- monoclinic Ca9CdO10 (space group C2/m, monoclinic), oxygen vacancy, lattice site 8j, frac. coords. 0.25 0.1 0.25, grown under conditions where the defect forms most readily: r²SCAN with HSE06 band edges (remark: further charges may be stable) formation energy in the +2 charge state with the Fermi level at the valence band maximum -1.99 eV, formation energy in the +1 charge state with the Fermi level at the valence band maximum 0.25 eV, formation energy in the 0 charge state with the Fermi level at the valence band maximum 3.19 eV
- β-gallium(III) oxide (space group C2/m, monoclinic), germanium on the gallium site next to indium on the gallium site: PBE0 binding energy (Ge_Ga[+1] + In_Ga[0] -> (Ge_Ga-In_Ga)[+1], positive means attraction) 0.03 eV
- monoclinic Na2Cu4S3 (space group C2/m, monoclinic), sodium vacancy, 4i site at (0.31, 0, 0.16): r²SCAN with HSE06 band edges (-1/0) defect level above the top of the valence band 0.03 eV, (-1/0) defect level below the bottom of the conduction band 0.74 eV
- trigonal potassium hexafluoroiridate(IV) (space group P-3m1, trigonal), (01-11) facet, top layer 2 F, then F: DFT (r2SCAN) γ_surf 0.21 J/m2
- orthorhombic GaAlO3 (space group Pna2_1, orthorhombic), magnesium on the aluminum site, 4a position (0.19, 0.16, 0.41), optimal growth conditions for forming this defect: r²SCAN with HSE06 band edges (remark: further charges may be stable) defect formation energy E^f for a mid-gap Fermi level 0.70 eV
- Ge4TeSe3 (space group R3m), (11-20) surface, ending in half a plane of Ge2Se2 over Ge2TeSe: r²SCAN+rVV10 half the trace of the surface stress tensor (tensile positive) 0.3 N/m
- monoclinic Sr3W2O9 (space group C2/c, monoclinic), hydrogen in an interstitial position, growth conditions most conducive to defect formation: r²SCAN with HSE06 band edges formation energy in the +1 charge state with the Fermi level at the valence band maximum -2.23 eV, formation energy in the 0 charge state with the Fermi level at the valence band maximum 1.45 eV, formation energy in the -1 charge state with the Fermi level at the valence band maximum 5.53 eV
- monoclinic zirconium dioxide (space group P2_1/c, monoclinic), carbon on the oxygen site next to lanthanum on the zirconium site: hybrid DFT (HSE06) (0/+3) defect level above the top of the valence band 3.00 eV, (0/+3) defect level below the bottom of the conduction band 2.21 eV, (-1/0) defect level above the top of the valence band 3.25 eV, (-1/0) defect level below the bottom of the conduction band 1.96 eV, (-3/-1) defect level above the top of the valence band 3.63 eV, (-3/-1) defect level below the bottom of the conduction band 1.57 eV
- tetragonal Al2GeSe (space group I-42d, tetragonal), (101) facet, top layer half a layer of Al, then Se, from the bulk band edges: hybrid DFT (HSE06) ionisation energy 5.24 eV
- CsCl-type cobalt monosilicide (space group Pm-3m, cubic), (111) facet, top layer half a layer of Si, then Co: DFT (r2SCAN) half the trace of the surface stress tensor (tensile positive) 3.6 N/m
- Sc4C3 (space group I-43d), (100) surface, ending in half a plane of C over 2 Sc, from the bulk band edges: hybrid DFT (HSE06) ionisation energy 3.19 eV
- trigonal Ba6Pd2Ag (space group P-31m, trigonal), (10-10) facet, top layer half a layer of Ba2Ag, then Ba2Pd: DFT (r2SCAN) γ_surf 0.48 J/m2
- monoclinic zinc germanium nitride (space group P2_1/c, monoclinic), (100) facet, top layer Zn, then N, from the bulk band edges: hybrid DFT (HSE06) ionisation energy 6.09 eV
- LN-type zinc metastannate, zinc antisite on the tin site, growth conditions most conducive to defect formation: r²SCAN with HSE06 band edges (remark: further charges may be stable) formation energy in the -1 charge state with the Fermi level at the valence band maximum 4.71 eV, formation energy in the -2 charge state with the Fermi level at the valence band maximum 6.32 eV
- trigonal Ge3TeSe2 (space group P3m1, trigonal), germanium vacancy, 1b site at fractional coordinates 1/3, 2/3, 0.32, optimal growth conditions for forming this defect: r²SCAN+rVV10 with HSE06 band edges formation energy in the 0 charge state with the Fermi level at the valence band maximum 0.20 eV, formation energy in the -1 charge state with the Fermi level at the valence band maximum 0.21 eV, formation energy in the -2 charge state with the Fermi level at the valence band maximum 0.21 eV
- Al8SbAs7 (space group F-43m), C on Sb's site: hybrid DFT (HSE06) (-1/0) defect level above the top of the valence band 0.08 eV, (-1/0) defect level below the bottom of the conduction band 1.61 eV
- rhombohedral RbYO2 (space group R-3m, rhombohedral), chromium on the yttrium site: hybrid DFT (HSE06) (+2/+3) defect level above the top of the valence band 0.29 eV, (+2/+3) defect level below the bottom of the conduction band 4.88 eV, (+1/+2) defect level above the top of the valence band 1.02 eV, (+1/+2) defect level below the bottom of the conduction band 4.14 eV, (0/+1) defect level above the top of the valence band 1.47 eV, (0/+1) defect level below the bottom of the conduction band 3.69 eV
- YScTe3 (space group P21/m), (10-2) surface, ending in Te over YTe, Sc and Te: r²SCAN+rVV10 γ_surf 0.53 J/m2
- Heusler Ru2VGa, (110) facet, top layer Ru2VGa, then Ru2VGa: DFT (r2SCAN) half the trace of the surface stress tensor (tensile positive) 3.3 N/m
- tetragonal Ba2InO3F (space group P4/nmm, tetragonal), barium antisite on the indium site: r²SCAN with HSE06 band edges (remark: further charges may be stable) (-1/0) defect level above the top of the valence band 1.01 eV, (-1/0) defect level below the bottom of the conduction band 2.61 eV
- monoclinic ordered Rb0.5Li0.5F (space group C2/c, monoclinic), (001) facet, top layer Rb, then F, from the bulk band edges: DFT (r2SCAN) ionisation energy 6.92 eV
- Pd3PtS4 (space group P42/m): DFT (r2SCAN) ΔHf -0.48 eV per atom
- monoclinic ScPd2Zn2 (space group C2/m, monoclinic), (110) facet, top layer Zn, then Pd: DFT (r2SCAN) workfunction 4.12 eV
- tetragonal Sc2WO6 (space group P4_2/mnm, tetragonal), scandium vacancy, growth conditions most conducive to defect formation: r²SCAN with HSE06 band edges (remark: further charges may be stable) defect formation energy E^f for a mid-gap Fermi level 1.87 eV